Formula & Case & Theory & Remark & Energy of formation for charge state -2 [eV] \\
\hline
interstitial O in amorphous In-Zn oxide (In:Zn = 2:1) & mean over 3 sites with 3 In around the defect's anion, Fermi level at the conduction band minimum, against ½O2 & HSE06 & a learned potential made the glass; not checked against measurements, and a related check on crystals missed & -0.43 \\